Computed values

[r2SCAN+rVV10] a-SiO2 (4.1 OH/nm²), reaction [C2F3O2]* + HfCp(NMe2)3 → NMe2* + [C2F3O2]Hf(C5H5)(NMe2)2 (HfCp(NMe2)3 = (cyclopentadienyl)tris(dimethylamido)hafnium) at a full inhibitor layer of CF3COOH (bound by CF3COOH + OH* → C2O2F3* + H2O; 3.4 per nm²), less one molecule per cell,, 1.45 nm² cell (remark: one patch of a glass that a learned potential made; the slab has a lower form): Bader net atomic charge of the reacting Si at the saddle point = 3.27 e, Bader net atomic charge of the reacting O at the saddle point = -1.30 e, Bader net atomic charge of the reacting Hf at the saddle point = 2.37 e, Bader net atomic charge of the reacting N at the saddle point = -1.44 e